Calculated properties

With MACE-MPA-0 (machine-learned potential), we obtain for TaMoGe2Si2 in C2/m a B0 of 177 GPa. With PBEsol, we obtain for Ta3C2 in R-3c a theoretical energy gap of 0.00 eV. With r²SCAN, we obtain for TaPd in P4/nmm (-1.6% uniaxial strain along [100]) (remark: without LO-TO splitting) an ω_max(Γ) of 197 cm^-1. With LDA, we obtain for AlBP2 in P-4m2 a theoretical energy gap of 0.49 eV. With PBE0, we obtain for Al3BAs4 in R3m a theoretical energy gap of 1.83 eV. With r2SCAN+D3(BJ), we obtain for TaWSe3Te in P3m1 (sheared by +1.5% between the [0001] and [1-100] axes) an average DOS within approximately ±0.2 eV of the Fermi level of 0.490 states/eV per atom, a strain energy of 0.203 meV per atom and a stress in shear of 0.184 GPa. With PBEsol, we obtain for intermetallic PtNiCuAl3 in P4mm a formation energy from the elements of -0.61 eV per atom. With r²SCAN, we obtain for GaSb3As4 in P-3m1 (remark: without LO-TO splitting) an ω_max(Γ) of 189 cm^-1. Calculations on B1 TaC (uniaxially strained by +3% along [110]) with PBEsol yield a bulk resistivity at room temperature of 16.5 μΩ cm. In experiments on unstrained TaC (fcc, Fm-3m), the resistivity is 30 μΩ cm (pyrolytic deposit). With PBEsol, we obtain for the zirconium ruthenium silicide ZrRuSi in Pnma a B0 of 196 GPa. Calculations on ordered Cd0.5Zn0.5Te in Pmc21 (sheared by +3% between the [100] and [001] axes) with PET-MAD-S 1.6 (machine-learned potential) yield a strain energy of 1.201 meV per atom and a stress in shear of 0.411 GPa. Calculations on the lithium yttrium telluride LiYTe2 in R-3m with r²SCAN yield an average electron effective mass of 0.41 mₑ. With r²SCAN, we obtain for ordered PbS0.4Se0.4Te0.2 in R3m (uniaxially strained by -1% along [0001]) a V/N of 29.2 Å^3/atom. With PBEsol, we obtain for ordered PbSnSeTe0.5S0.5 in Cm (uniaxially strained by +0.8% along [010]) (remark: doubtful: this method may have relaxed the cell to another structure than the given one; without LO-TO splitting) an ω_max(Γ) of 168 cm^-1. With HSE06, we obtain for WMoIrNi in Pmmm a formation energy from the elements of -0.08 eV per atom. Calculations on the titanium molybdenum tungsten boride Ti3Mo2WB6 in C2 with PBEsol yield a formation energy from the elements of -0.87 eV per atom. With GW (G0W0 from HSE06), we obtain for ordered Ge0.25Si0.75 in Cmcm ((001) in-plane biaxial strain of -1.5%) a theoretical min. direct gap of 1.021 eV. Calculations on ordered CaS0.5Se0.5 in P4/mmm ((001) in-plane biaxial strain of -1.5%) with r2SCAN0 yield a theoretical min. direct gap of 4.145 eV. Calculations on KTlS3 in Cmc21 with r²SCAN yield a theoretical energy gap of 1.15 eV. With PET-OMAD-S (machine-learned potential), we obtain for Al3AsSb2 in P3m1 a C44 of 26.22 GPa, a νH of 0.269, a Vickers hardness predicted by an empirical model of 4.470 GPa, a longitudinal sound velocity vl (polycrystalline) of 4.783 km/s, a vt (polycrystal) of 2.688 km/s and a θD from the mean sound velocity of 296.9 K. Calculations on beta-BeO (+2% strain along [110], no Poisson relaxation) with HSE06 yield a nearest-neighbor distance averaged over all atoms of 1.620 Å, a distance from beryllium to the closest atom in its first coordination shell of 1.615 Å and a longest Be–X distance (X = first-shell neighbor) of 1.678 Å. With PBEsol, we obtain for Li2BaSiS4 in I-42m a lowest zone-center optical phonon frequency (negative if imaginary) of 92.55 cm^-1, an average high-frequency dielectric constant of 4.818, a directionally averaged long-wavelength refractive index of 2.195 and a birefringence (ne − no) of 0.018. With PBEsol, we obtain for RbLiZnO2 in P3m1 a C13 of 38.63 GPa, a C33 of 154.7 GPa, a C44 of 39.22 GPa, a νH of 0.256, a longitudinal sound velocity vl (polycrystalline) of 5.248 km/s and a vt (polycrystal) of 3.005 km/s. With r2SCAN+SOC, we obtain for intermetallic Ta2W2Ti in C2/m an average DOS within approximately ±0.2 eV of the Fermi level of 0.975 states/eV per atom. With rigid-ion Morse (force field), we obtain for rutile SnO2 ((110) in-plane biaxial strain of +1.2%) a strain energy of 5.352 meV per atom and a mean in-plane stress σ∥ (positive = tensile) of 5.814 GPa. Calculations on Cs3La2ScS6 in Cm with PBEsol yield a V/N of 29.3 Å^3/atom. With PBEsol, we obtain for Hf4CN3 in I4/mmm an average DOS within approximately ±0.2 eV of the Fermi level of 0.261 states/eV per atom, a Voigt–Reuss–Hill shear modulus of 183.9 GPa, a VRH Young's modulus of 451.1 GPa, a C11 of 614.5 GPa, a C12 of 110.7 GPa and a C13 of 107.8 GPa. Calculations on intermetallic Nb2PtPd in P4/mmm with HSE06 yield a B0 of 233 GPa. With HSE12s, we obtain for the indium sulfide In2S in Cmcm ((001) in-plane biaxial strain of -4.5%) a theoretical energy gap of 0.00 eV. Calculations on intermetallic PdCuIn2 in Fm-3m with HSE12s yield a lowest zone-center optical phonon frequency (negative if imaginary) of 88.64 cm^-1. Calculations on ordered Mg0.5Zn0.5Y in P4/mmm with r²SCAN yield an average DOS within approximately ±0.2 eV of the Fermi level of 0.954 states/eV per atom, an average band velocity magnitude at EF of 2.389 10⁵ m/s, a direction-averaged Drude plasma frequency of 2.983 eV, a ħω_p,ab of 2.693 eV, a ħω_p,c of 3.492 eV and a directionally averaged resistivity–mean free path product of 16.52 10⁻¹⁶ Ω m². Calculations on CaSiTeO6 in P312 with r²SCAN yield a lowest zone-center optical phonon frequency (negative if imaginary) of 194.1 cm^-1, a lattice thermal conductivity at room temperature, averaged over x, y and z of 13.31 W/m·K, an in-plane (⊥ c) lattice thermal conductivity at room temperature of 17.02 W/m·K and a mean phonon thermal conductivity κph at room temperature, excluding phonon-isotope scattering of 13.61 W/m·K.